formula	functional	remark	result
orthorhombic LaOS(111)/cubic AgBr(100) junction, coincidence cell 2	r2SCAN+rVV10	-	work of separation 0.946 J/m²; shortest distance across 2.30 Å; interface dipole -1.87 eV
P63/mmc Ta4AlC3(0001) on P63/mmc Ru(0001), fit 2	r2SCAN+rVV10	-	work of separation 5.66 J/m²; shortest distance across 2.52 Å; contact potential -0.214 eV
fcc Al(111)/fcc Rh(111) junction, coincidence cell 4	r2SCAN+rVV10	-	work of separation 5.47 J/m²; shortest distance across 2.51 Å; contact potential -1.12 eV
fcc Pd(111)/tetragonal Hf₃Ge₂(100) junction, coincidence cell 3	r2SCAN+rVV10	-	work of separation 4.83 J/m²; shortest distance across 2.41 Å; contact potential 1.79 eV
Fm-3m CrN(100) on I-42d AgGaS2(101)	r2SCAN+rVV10	-	work of separation 1.12 J/m²; shortest distance across 1.99 Å; interface dipole -1.37 eV
trigonal SrMg₂Sb₂(0001)/PbFCl-type LaSF(001) junction	r2SCAN+rVV10	-	work of separation 0.712 J/m²; shortest distance across 2.49 Å; interface dipole -0.357 eV
hexagonal Ti₂AlC(0001)/tetragonal WO₃(001) junction	r2SCAN+rVV10	this method failed a lab check: work of separation	work of separation 3.60 J/m²
hexagonal AcBr₃(101̄0)/paraelectric BaAl₂O₄(0001) junction	r2SCAN+rVV10	-	work of separation 0.675 J/m²; shortest distance across 2.30 Å; interface dipole 2.55 eV